[LAK] B2GeMo6 [P312] (remark: doubtful: it includes the strain energy of another functional's geometry): formation enthalpy = 0.22 eV atom⁻¹
[HSE06+D3(BJ)] AuAsSe [Cm], on the lattice of AuAsTe: calculated VBM–CBM gap = 0.00 eV
[HSE06] ThCr2Si2-type SrCo2Si2 [I4/mmm], -0.5% biaxial strain in the (001) plane (remark: without LO-TO splitting): highest Γ-point phonon frequency = 413 cm-1
[r2SCAN] CuZn2Al [I-4m2]: resistivity–mean free path product in the basal plane = 7.218 10⁻¹⁶ Ω m², out-of-plane (c-axis) ρλ product = 8.249 10⁻¹⁶ Ω m²
[PET-MAD-S 1.6+D3(BJ) (machine-learned potential)] InTe [R3m], -1.5% biaxial strain in the (0001) plane: strain energy = 3.493 meV per atom, average of the two in-plane principal stresses (tension taken as positive) = -1.089 GPa
[PET-OMat-S+D3(BJ) (machine-learned potential)] ordered AlAs0.2Sb0.8 [I-4], at 1.5 GPa: atomic volume = 27.0 Å³ per atom
[rev-vdW-DF2] C3Mo2NbTa [R3m]: calculated VBM–CBM gap = 0.00 eV
[r2SCAN] GaK2Se6Tl [Cm]: calculated VBM–CBM gap = 0.41 eV